rev-vdW-DF2//r2SCAN+rVV10 predicts that the etch step (*Si)2SiF2 + HF(g) → (*Si)SiF3 + *SiH (HF breaking the Si-Si back bond; once the site has reacted with 1 F2) on Si(100)-(2×1), with one F on each dimer atom (1.18 nm² cell) (remark: not checked against measurements) has an initial-state adsorption energy E_ads (negative values indicate binding) of -0.28 eV and a reaction energy with the separated reactants as the zero of energy of -1.15 eV.
RPBE//r2SCAN+rVV10 predicts that the reaction O-Sn(NMe2)3* + NH3 → O-Sn(NH2)(NMe2)2* + HNMe2 (co-reactant's ligand exchange; following O-H* + Sn(NMe2)4 → O-Sn(NMe2)3* + HNMe2; the grafted Sn is bonded to one O of the surface) on α-cristobalite SiO2(101) with 4.9 single silanols per nm² (1.63 nm² cell) (remark: not checked against measurements) has a binding energy before reaction (negative if bound) of -0.35 eV, a reaction energy from separated reactants to separated products of -0.29 eV, a reaction energy for the lowest-energy site found, between separated reactants and separated products of -0.33 eV, a product-complex energy relative to the separated reactants (products adsorbed, not yet desorbed) of -0.04 eV and a desorption energy of the gaseous product of -0.25 eV.
ωB97M-V//r2SCAN+rVV10 with a CCSD(T) cluster correction gives the reaction B2H6(g) → BH3* + BH3(g) (dissociative adsorption) at the two atoms of one dimer (bare Ge and bare Ge) on otherwise H-covered Si(001)-2×1 (2.36 nm² cell) (remark: not checked against measurements) a binding energy before reaction (negative if bound) of -0.36 eV and a reaction energy from separated reactants to separated products of 0.33 eV.
rev-vdW-DF2//r2SCAN+rVV10 predicts that the reaction SiCl4(g) → SiCl3* + Cl* (dissociative adsorption) at two neighbouring top atoms (bare C and bare C) on otherwise H-terminated 4H-SiC(000-1) (cell cross-section 0.98 nm² parallel to the surface) (remark: not checked against measurements) has a binding energy before reaction (negative if bound) of -0.38 eV and a reaction energy with the separated reactants as the zero of energy, to the product of -2.73 eV.